First-principles data

With G₀W₀@HSE06 with spin-orbit coupling, we obtain for InSnTe (R$\bar{3}$m) (start: HSE06) a G0W0 class margin of 0.19 eV, an E$_{inv}$ (G0W0, negative for inverted bands) of 0.19 eV and a persistent inversion energy in the single-shot GW approximation of 0.19 eV.
Calculations on CdAs (Pbca) (start: HSE06) with G₀W₀@HSE06 with spin-orbit coupling yield a G0W0 class margin of 2.28 eV and an E$_{inv}$ (G0W0, negative for inverted bands) of 2.28 eV.
With G₀W₀@HSE06 with spin-orbit coupling, we obtain for CdSb (R$\bar{3}$m) (start: HSE06) a G0W0 class margin of 0.61 eV, an E$_{inv}$ (G0W0, negative for inverted bands) of -1.33 eV and a persistent inversion energy in the single-shot GW approximation of -0.61 eV.
Calculations on SrAs$_{3}$ (C2/m) (start: HSE06) with G₀W₀@HSE06 with spin-orbit coupling yield a G0W0 class margin of 0.12 eV, an E$_{inv}$ (G0W0, negative for inverted bands) of -0.12 eV and a persistent inversion energy in the single-shot GW approximation of -0.12 eV.
With G₀W₀@HSE06 with spin-orbit coupling, we obtain for Sr$_{2}$CaPbO (P4/mmm) (start: HSE06) a G0W0 class margin of 0.33 eV, an E$_{inv}$ (G0W0, negative for inverted bands) of -0.33 eV and a persistent inversion energy in the single-shot GW approximation of -0.33 eV.
Calculations on CaPb$_{2}$SnTe$_{4}$ (P4/mmm) (start: HSE06) with G₀W₀@HSE06 with spin-orbit coupling yield a G0W0 class margin of 0.02 eV, an E$_{inv}$ (G0W0, negative for inverted bands) of 0.02 eV and a persistent inversion energy in the single-shot GW approximation of 0.02 eV.
With G₀W₀@HSE06 with spin-orbit coupling, we obtain for InGaGe$_{2}$Te (Imma) (start: HSE06) a G0W0 class margin of 0.58 eV, an E$_{inv}$ (G0W0, negative for inverted bands) of -0.58 eV and a persistent inversion energy in the single-shot GW approximation of -0.58 eV.
Calculations on GeSbSe (P$\bar{3}$m1) (start: HSE06) with G₀W₀@HSE06 with spin-orbit coupling yield a G0W0 class margin of 0.03 eV and an E$_{inv}$ (G0W0, negative for inverted bands) of 0.03 eV.
Calculations on SbAs (C2/m) (start: r²SCAN) with G0W0's levels and their symmetry (from r²SCAN, with HSE06's spin-orbit coupling) yield a G0W0 class margin of 0.28 eV and an E$_{inv}$ (G0W0, negative for inverted bands) of -0.28 eV.
With G₀W₀@HSE06 with spin-orbit coupling, we obtain for Sb$_{4}$Te$_{3}$ (R$\bar{3}$m) (start: HSE06) a G0W0 class margin of 0.80 eV, an E$_{inv}$ (G0W0, negative for inverted bands) of -1.02 eV and a persistent inversion energy in the single-shot GW approximation of -0.80 eV.
With G₀W₀@HSE06 with spin-orbit coupling, we obtain for Ge$_{2}$Sb$_{4}$Se$_{3}$ (R$\bar{3}$m) (start: HSE06) a G0W0 class margin of 0.48 eV, an E$_{inv}$ (G0W0, negative for inverted bands) of -0.48 eV and a persistent inversion energy in the single-shot GW approximation of 0.00 eV.
Calculations on NaLiCdGe (Pnma) (start: HSE06) with G₀W₀@HSE06 with spin-orbit coupling yield a G0W0 class margin of 0.05 eV, an E$_{inv}$ (G0W0, negative for inverted bands) of -0.05 eV and a persistent inversion energy in the single-shot GW approximation of -0.05 eV.
Calculations on RbHg2Cd2As3 (Pmmm) (start: HSE06) with G₀W₀@HSE06 with spin-orbit coupling yield a G0W0 class margin of 0.11 eV, an E$_{inv}$ (G0W0, negative for inverted bands) of -0.11 eV and a persistent inversion energy in the single-shot GW approximation of -0.11 eV.
With G0W0's levels and their symmetry (from r²SCAN, with HSE06's spin-orbit coupling), we obtain for BaPbSn (P2/m) (start: r²SCAN) a G0W0 class margin of 0.55 eV and an E$_{inv}$ (G0W0, negative for inverted bands) of -2.03 eV.
With G₀W₀@HSE06 with spin-orbit coupling, we obtain for Sb$_{2}$Po$_{2}$S (R$\bar{3}$m) (start: HSE06) a G0W0 class margin of 0.57 eV and an E$_{inv}$ (G0W0, negative for inverted bands) of -0.78 eV.
With G₀W₀@HSE06 with spin-orbit coupling, we obtain for Bi2GeTe4 (R-3m) (start: HSE06) a G0W0 class margin of 0.10 eV and an E$_{inv}$ (G0W0, negative for inverted bands) of 0.10 eV.
Calculations on SrSn8 (P-3m1) (start: HSE06) with G₀W₀@HSE06 with spin-orbit coupling yield a G0W0 class margin of 0.20 eV, an E$_{inv}$ (G0W0, negative for inverted bands) of -0.20 eV and a persistent inversion energy in the single-shot GW approximation of -0.20 eV.
With G₀W₀@HSE06 with spin-orbit coupling, we obtain for Li$_{2}$MgAs$_{2}$ (C2/m) (start: HSE06) a G0W0 class margin of 0.24 eV and an E$_{inv}$ (G0W0, negative for inverted bands) of 0.24 eV.
Calculations on SrCaAu2As2 (Pmma) (start: HSE06) with G₀W₀@HSE06 with spin-orbit coupling yield a G0W0 class margin of 0.65 eV, an E$_{inv}$ (G0W0, negative for inverted bands) of -0.65 eV and a persistent inversion energy in the single-shot GW approximation of -0.65 eV.
With G₀W₀@HSE06 with spin-orbit coupling, we obtain for HgTe (P4$_{2}$/mnm) (start: HSE06) a G0W0 class margin of 0.03 eV, an E$_{inv}$ (G0W0, negative for inverted bands) of -0.21 eV and a persistent inversion energy in the single-shot GW approximation of -0.03 eV.
Calculations on SrGe$_{6}$ (R$\bar{3}$m) (start: HSE06) with G₀W₀@HSE06 with spin-orbit coupling yield a G0W0 class margin of 0.07 eV, an E$_{inv}$ (G0W0, negative for inverted bands) of -0.07 eV and a persistent inversion energy in the single-shot GW approximation of -0.07 eV.